Calculated properties

Calculations on Ca11Pb(O2)6F12 (space group P1, No. 1) with r2SCAN yield a density of 3.68 g/cm³, an energy above competing phases of 69 meV/atom and a cohesive energy of 5.01 eV/atom.

Calculations on Ca4N2S (space group I41/amd, No. 141) with r2SCAN+rVV10 yield a volume of 20 Å³ per atom.

With HSE06, we obtain for cubic KCaF3 a calculated least direct gap of 8.53 eV. As measured, KCaF3 (Pnma) has a band gap of 10.86 eV.

With r2SCAN+rVV10, we obtain for La4Pb3 (space group I-43d) a calculated band gap of 0.0 eV.

Calculations on CuAu6In2 (space group P42/mnm, No. 136) with r2SCAN yield a magnetic moment of 0.0 μB per atom.

Calculations on the (30-34) surface of La3MgBi5 (space group P63/mcm) with r2SCAN+rVV10 yield a surface energy of 0.8 J/m².

Calculations on Hf3GaN(130) (space group Cmcm, No. 63) with r2SCAN (remark: on (130), with the saddle 0.52 eV below the gas) yield a barrier to splitting gaseous H2 in r2SCAN of 0 eV.

Calculations on InGaAsP (space group R3m, No. 160) with r2SCAN+rVV10 yield a bulk modulus of 70 GPa.

With r2SCAN, we obtain for Dy5InAl2 (space group I4/mcm, No. 140) a formation energy of -0.4 eV per atom.

With r2SCAN, we obtain for Ta6Mo5Fe (space group Immm, No. 71) a bulk modulus of 227 GPa.

Calculations on the (10-1) surface of La3Ni4Al7 (space group C2/m) (no spin) with r2SCAN+rVV10 yield a surface energy of 1.3 J/m².

With HSE06, we obtain for ZnBeGe2N4 (space group Pc) a least vertical distance from the electrons' band to the next, near its edge, in HSE06, up to 5 eV of 1.87 eV.

Calculations on ScZrN2 (space group P4/mmm, No. 123) with r2SCAN yield a mean linear thermal expansion at 300 K in the full quasi-harmonic approximation by r2SCAN of 6.8 10⁻⁶/K and a share of the positive part of the expansion at 300 K that modes with a negative Grüneisen parameter cancel, by r2SCAN of 0.00 %.

With r2SCAN, we obtain for the (11-20) surface of Pd2CdIn2 (space group P-3m1) an adsorption energy of whole H2S in r2SCAN of -0.28 eV.

With r2SCAN, we obtain for Nb3GaN(001) (space group Cmcm, No. 63) a surface energy of 2.4 J/m².

Calculations on Li9AgCd2 (space group P-3m1, No. 164) with r2SCAN+rVV10 yield a calculated band gap of 0.0 eV.

With r2SCAN+rVV10, we obtain for Zr2Hg3In3 (space group Pmmm, No. 47) a shear modulus of 48 GPa and a Young's modulus of 123 GPa.

With r2SCAN, we obtain for ScHf3N (space group Pm-3m, No. 221) a magnetic moment of 0.0 μB per atom.

With HSE06, we obtain for BiAl7Ge8O28 (space group P1) a calculated band gap of 5.3 eV.

With r2SCAN+rVV10, we obtain for Tb(SeO3)Br (space group Pnma, No. 62) a density of 5.32 g/cm³ and an energy above competing phases of -24 meV/atom.

With r2SCAN, we obtain for MnFe3Al4 (space group P4/mmm, No. 123) a magnetic moment of 0.1 μB per atom.

Calculations on Ho3ScO6 (space group R-3, No. 148) with r2SCAN yield a density of 7.63 g/cm³ and an energy above competing phases of -7 meV/atom.

With the study of a defect (r2SCAN, against HSE06's band edges, with one trapped carrier's self-interaction removed), we obtain for Cu in an interstitial position in calcite-type InBO3 (space group R-3c, No. 167) a defect's formation energy in mid-gap, under the growth that favours it of 2.98 eV and a mid-gap cost of interstitial Cu from its element of 2.98 eV.

Calculations on CuMgO2 (space group Cmme, No. 67) with r2SCAN yield a calculated band gap of 0.5 eV.

With r2SCAN+rVV10, we obtain for Sc2GaAs(111) (space group Cmcm, No. 63) a work function of 4.1 eV.

Calculations on Sr4PdZn3 (space group Pmm2) with r2SCAN yield a volume of 30 Å³ per atom.

Calculations on Cu2ZnGeTe2S2 (space group P1, No. 1) (spin polarization neglected) with r2SCAN+rVV10 yield a formation energy of -0.4 eV per atom.

With r2SCAN+rVV10, we obtain for LiAuS (space group Fddd) a formation energy of -0.8 eV per atom.

With r2SCAN+rVV10, we obtain for Li2PdF6 (space group P42/mnm, No. 136) a density of 4.14 g/cm³, an energy above competing phases of -128 meV/atom and a cohesive energy of 3.77 eV/atom. In the lab, it shows a density of 4 g/cm³ (Na2SnF6 type, pycnometry).

Calculations on Lu2GeTe (space group R-3m) with r2SCAN+rVV10 yield a shear modulus of 48 GPa and a Young's modulus of 118 GPa.

Calculations on Y2V3O9 (space group P21, No. 4) with r2SCAN+U yield a formation energy of -3.0 eV per atom.

With r2SCAN+rVV10, we obtain for P2Te4O13 (space group P21/c, No. 14) a magnetic moment of 0.0 μB per atom.